First-principles data

Task: estimate the HSE06+D3(BJ) result for a near-interface oxygen interstitial in a-Al2O3/ML-MoS2 (0.2 Å into the monolayer MoS2 from interface 1, bonded to 1 S at charge 0, bonded to 1 Al + 1 S at charge -2) (remark: one site in one model; includes a wider rearrangement of the stack; not converged with the cell's size; this method missed its lab check).
Answer: effective U for charge state -1 0.10 eV

Q: What does HSE06 give for a Zn dopant on a Ge site in argutite (GeO2) (charge -1, spin 1/2, about D2h symmetry, nucleus: Ge with 6 O at 1.87 to 1.91 Å, 5.74 Å from the atom with the most spin, mean of 2 alike) (remark: the isotropic part lacks core polarization)?
A: The ⁷³Ge Fermi contact hyperfine interaction is 1.04 MHz and the ⁷³Ge anisotropic hf coupling A_aniso (A∥ = A_iso + 2A_aniso) is -0.01 MHz.

Q: What does r2SCAN give for an Pt atom occupying an Ru site in amorphous Ru50Ti50 (mean over sites) (remark: not checked against measurements; a learned potential made the glass)?
A: The substitution energy relative to bulk Pt and bulk Ru is -0.92 eV.

Task: estimate the HSE06 ΔSCF on r2SCAN geometries result for a F dopant on an O site adjacent to a Si-site vacancy in zircon-type HfSiO4 (charge -3, atom: Hf with 7 O at 1.97 to 2.41 Å and 1 F at 2.21 Å, 2.2 Å from the defect) (remark: such values missed their lab check, which had only other elements; the frozen core may make Hf's shifts 10 to 20% too large).
Answer: ΔE_B(Hf 4f) relative to the perfect crystal -1.23 eV

Q: What does HISS give for an N vacancy near the SiO2/polar-GaN interfaces (0.7 Å into the GaN from interface 2, the N face, (000-1), of GaN against SiO2, at a site bonded to 3 Ga + 1 Si) (remark: one site in one model; the defect moves or rebonds away from this site; includes a wider rearrangement of the stack; the same calculation in HSE06 missed its lab check)?
A: The effective U for charge state +2 is -2.09 eV.

Q: What does PBEsol give for the band of the torsion of CH3 bonded to Al (one mode per cell) at the reacting site after the step O-SiMe3* + Al2Me6 → O-Al2Me5* + SiMe4 (earlier: SiMe3(NMe2) binds at O-H and loses NMe2 as HNMe2) on hydroxylated α-Al2O3(0001), with 15.3 bridging OH per nm² (1.4 nm² cell) (remark: not checked against measurements; the product may have lower forms; less sure, as it couples to atoms that were held)?
A: The IR intensity per cell with the field normal to the surface is 4.6 km/mol.

Task: estimate the r2SCAN result for an O atom (bonded to 3 Zn; 3.71 Å from the defect) at interstitial H (charge +1; as a hydroxyl; nearest metals Zn at 2.4 Å, Zn at 2.5 Å, Zn at 2.6 Å, Zn at 3.2 Å and Zn at 3.2 Å) in amorphous Ga-Zn oxide (Ga:Zn = 1:2) (remark: not checked against measurements; a learned potential made the glass; without the cell's charged background, about 0.2 eV higher per unit of positive charge; with the core hole its sign may differ).
Answer: initial-state O 1s core-level binding energy shift relative to the O average in the defect-free film -0.70 eV and initial-state oxygen 1s core-electron binding energy minus that of the same atom without the defect 0.08 eV

Q: What does LAK on r2SCAN geometries give for an O atom (bonded to 2 In and 2 Ga; 3.63 Å from the defect) at an O vacancy holding one H (charge -1; as H on metal; the missing O was bonded to 2 In and 1 Ga; nearest metals Ga at 1.5 Å, In at 2.0 Å, In at 2.6 Å, In at 3.2 Å and Ga at 3.2 Å) in indium gallium oxide (amorphous, 2 In per 1 Ga) (remark: such values missed their lab check; a learned potential made the glass; it may ionize in a larger cell; metals trap two of the electrons, and in HSE06 such forms are almost never as stable as charge +1; the sign means little, as η is near 1)?
A: The ¹⁷O quadrupole coupling constant (C_Q) is -1.98 MHz.

Task: estimate the ωB97M-V/SMD//B3LYP-D4 with no outer waters result for the formation of [Ti(NO3)(H2O)5]²⁺ from [Ti(H2O)6]³⁺ and NO3⁻ in aqueous solution with release of H2O (ligand, in any protonation state: nitrate) (remark: this method missed its lab check; the method's mean absolute error on like measurements is 9.3 log units).
Answer: log10 of the complex formation constant at 25 °C 5.6 and standard Gibbs free energy of reaction at 25 °C -31.9 kJ/mol

Q: What does r2SCAN on HSE06 geometries give for a C dopant on an O site adjacent to a C dopant on an O site in beta-Ga2O3 (charge +1, spin 1/2, on the O site with 3 Ga at a mean 1.91 Å and the O site with 3 Ga at a mean 1.91 Å, about Ci symmetry, nucleus: O with 4 Ga at 1.90 to 2.11 Å, 3.18 Å from the atom with the most spin, mean of 2 alike)?
A: The ¹⁷O quadrupolar coupling constant C_Q is -2.54 MHz and the spin-up minus spin-down electron count in the atom's Voronoi cell is 0.016 electrons.

Q: What does HSE06 give for a Sc dopant on a Hf site adjacent to a Ti dopant on a Hf site in ordered Hf0.5Zr0.5O2 in Pc, no. 7 (polar orthorhombic phase, Hf and Zr in alternate (001) planes, charge 0, spin 1/2, about C1 symmetry, nucleus: Zr with 7 O at 2.02 to 2.29 Å, 2.28 Å from the atom with the most spin) (remark: not checked against measurements; a lower, rearranged state exists)?
A: The quadrupolar coupling constant of ⁹¹Zr is -36.4 MHz and the electric field gradient asymmetry parameter is 0.50.

Q: What does r2SCAN+rVV10 give for the reaction O-Pd(acac)* + HCOOH → O-Pd(O2CH)* + Hacac (co-reactant's ligand exchange; following O-H* + Pd(acac)2 → O-Pd(acac)* + Hacac; the grafted Pd is bonded to one O and one OH of the surface) on α-cristobalite SiO2(101) slab with 4.9 single Si–OH groups per square nanometer of surface (1.63 nm² cell) (remark: this method missed its lab check on barriers; other bonds change too)?
A: The overall energy barrier including desorption (largest rise from any state to a subsequent one) is 2.02 eV.

Q: What does r2SCAN give for interstitial Y in amorphous W4N (relaxed from the largest voids, mean over sites) (remark: this method missed its lab check; a learned potential made the glass; single hops understate the barrier to diffusion)?
A: The migration barrier of the lowest-energy single hop, relative to its starting site is 2.59 eV and the E_sol at the saddle point of the easiest hop, referenced to bulk Y is 2.91 eV.

Task: estimate the G0W0@ωB97X-D3(BJ)//ωB97X-D3(BJ) result for gaseous Si(NCO)2 (name: bis(isocyanato)silicon).
Answer: binding energy of occupied level 1 counted down from the HOMO, degenerate levels counted once 9.8 eV, binding energy of occupied level 2 counted down from the HOMO, degenerate levels counted once 11.6 eV, binding energy of occupied level 3 counted down from the HOMO, degenerate levels counted once 11.9 eV, binding energy of occupied level 4 counted down from the HOMO, degenerate levels counted once 12.4 eV, binding energy of occupied level 5 counted down from the HOMO, degenerate levels counted once 13.1 eV and binding energy of occupied level 6 counted down from the HOMO, degenerate levels counted once 16.1 eV

Q: What does HSE06 give for a Cd dopant on a Ta site in Aurivillius-phase SrBi2Ta2O9 in Cmc21, no. 36 (remark: a charge may not be stable; the host's gap is unsure)?
A: The (0/+) level relative to the valence band maximum is 0.53 eV and the (0/+) level's depth below the conduction band minimum is 3.23 eV.

Q: What does PBEsol on r2SCAN geometries give for interstitial Li in hexagonal NbN in P-6m2, no. 187 (remark: not checked against measurements)?
A: The solution energy of Li relative to bulk Li is 2.66 eV.